{"formula": "CuZn₂GaSe₄", "sg": "R3m, #160", "xc": "r2SCAN", "ρλ along the worst axis [×10⁻¹⁶ Ω m²]": 154}
{"formula": "ZrPtZn", "sg": "Cmcm, #63", "xc": "r2SCAN", "ρλ along the worst axis [×10⁻¹⁶ Ω m²]": 15.2}